## Y3Ir7Ni2 (C2/m, No. 12), Va_Ir^{0} center (7-fold site), 36-atom cell
r²SCAN+SOC results
DOS near E_F (about ±0.4 eV): 0.784 states/eV per atom

## Mn3Ni2(101) (P4/mmm, No. 123), 10.8 Å film
AM05 results
DOS near E_F (about ±0.2 eV): 0.970 states/eV per atom
spin polarization near the Fermi level: -41.41 %
maximum local spin moment: 4.250 Bohr magnetons

## In2GaAs2Sb(10-10) (P-3m1, No. 164), 13.6 Å film
HSE06 results
DOS near E_F (about ±0.2 eV): 0.452 states/eV per atom

## Ba4FeCuO4F4 (Cmmm, No. 65)
GGA-PBEsol results
DOS near E_F (about ±0.4 eV): 0.153 states/eV per atom
maximum local spin moment: 2.692 Bohr magnetons
E_mix (ref. Ba2CuO2F2 and Ba2FeO2F2, both I4/mmm): -31.20 meV atom⁻¹

## ZrPdAg (P63/mmc), neutral Pd-on-Zr antisite, 36-atom cell, from the pure elements
HSE06 results
remark: doubtful: it includes the strain energy of another functional's geometry
defect formation enthalpy ΔH_f: 0.9 eV

## NaBGeO4 (I-4, No. 82)
HSEsol+SOC results
computed smallest direct gap: 6.773 eV

## As4Te3S3 (Cm, No. 8)
r²SCAN+D3(BJ) results
harmonic average of the effective mass of holes over crystal directions: 0.682 m₀
E_mix (ref. As2Te3 and As2S3, both C2/m): 20.47 meV atom⁻¹

## cadmium telluride (P4_2/mnm, No. 136)
GGA-PBEsol results
formation enthalpy: -0.3 eV atom⁻¹
experiment: CdTe (F-43m): formation enthalpy = -92.5 kJ/mol (single crystal, 298 K)

## Hf6In2N(10-10) (P-3m1, No. 164), 10.8 Å film
r²SCAN results
E_surf: 1.6 J m-2

## SrMg2Y (P4/mmm), (110) surface, 8.4 Å film
LDA results
remark: doubtful: it includes the strain energy of another functional's geometry
E_surf: 0.8 J m-2

## Mn2FeSn3 (Cmmm, No. 65), Zn_Sn center (site 1 of 2), 1 in 18
r²SCAN results
length of lattice vector a: 5.502 angstrom
length of lattice vector b: 9.235 angstrom
length of lattice vector c: 4.565 angstrom
⟨d_NN⟩ (dopant site, 6-fold coordination): 2.668 angstrom
volume change per atom: -0.685 %

## CaLaPd5P2 (P4/mmm, No. 123)
vdW-DF2 results
DOS near E_F (about ±0.4 eV): 0.267 states/eV per atom